Task: estimate the DFT-r2SCAN result for InIr2Mg2Sc5 (P4/mbm, no. 127).
Answer: principal EFG component Vzz at the Ir site 20.5 ×10²¹ V/m² and iridium electric field gradient (EFG) asymmetry parameter 0.67

Q: What does r²SCAN+rVV10 give for CsK4AuAs2 (P63/mmc)?
A: The principal EFG component Vzz at the Au site is -59.2 ×10²¹ V/m² and the gold electric field gradient (EFG) asymmetry parameter is 0.00.

Q: What does DFT-r2SCAN give for CrFe2Ir (I-4m2)?
A: The principal EFG component Vzz at the Ir site is 5.81 ×10²¹ V/m² and the iridium electric field gradient (EFG) asymmetry parameter is 0.00.

Task: estimate the DFT-r2SCAN result for Y3Au2In (P4/mmm).
Answer: principal EFG component Vzz at the Au site 3.54 ×10²¹ V/m², gold electric field gradient (EFG) asymmetry parameter 0.00, magnitude of e²qQ/h at the Au site 46.8 MHz and max. NQR freq. (Au) 23.4 MHz

Q: What does DFT-r2SCAN give for Au2GaBi (Pmmn)?
A: The principal EFG component Vzz at the Au site is -18.1 ×10²¹ V/m², the gold electric field gradient (EFG) asymmetry parameter is 0.19, the magnitude of e²qQ/h at the Au site is 239 MHz and the max. NQR freq. (Au) is 120 MHz.

Task: estimate the DFT-r2SCAN result for YIrPtSi2 (P4/nmm).
Answer: principal EFG component Vzz at the Ir site 2.31 ×10²¹ V/m², iridium electric field gradient (EFG) asymmetry parameter 0.00, magnitude of e²qQ/h at the Ir site 45.5 MHz and max. NQR freq. (Ir) 22.7 MHz

Task: estimate the DFT-r2SCAN result for In4IrNiY2 (Amm2, no. 38).
Answer: principal EFG component Vzz at the Ir site 6.70 ×10²¹ V/m² and iridium electric field gradient (EFG) asymmetry parameter 0.79

Task: estimate the r²SCAN+rVV10 result for Al2AuAgTe4 (I-42m, no. 121).
Answer: principal EFG component Vzz at the Au site -6.34 ×10²¹ V/m², gold electric field gradient (EFG) asymmetry parameter 0.00, magnitude of e²qQ/h at the Au site 83.9 MHz and max. NQR freq. (Au) 42.0 MHz

Task: estimate the DFT-r2SCAN result for AuY2Ge (Amm2, no. 38).
Answer: principal EFG component Vzz at the Au site -10.6 ×10²¹ V/m², gold electric field gradient (EFG) asymmetry parameter 0.51, magnitude of e²qQ/h at the Au site 141 MHz and max. NQR freq. (Au) 73.3 MHz

Task: estimate the DFT-r2SCAN result for Hg4Ba (I4/mmm, no. 139).
Answer: principal EFG component Vzz at the Hg site 13.7 ×10²¹ V/m² and mercury electric field gradient (EFG) asymmetry parameter 0.61

Task: estimate the DFT-r2SCAN result for Ir2SrSb2 (C2/m, no. 12).
Answer: principal EFG component Vzz at the Ir site 12.6 ×10²¹ V/m² and iridium electric field gradient (EFG) asymmetry parameter 0.26

Task: estimate the DFT-r2SCAN result for Sc4AuSeS2 (P2/m, no. 10).
Answer: principal EFG component Vzz at the Au site -23.2 ×10²¹ V/m², gold electric field gradient (EFG) asymmetry parameter 0.65, magnitude of e²qQ/h at the Au site 307 MHz and max. NQR freq. (Au) 164 MHz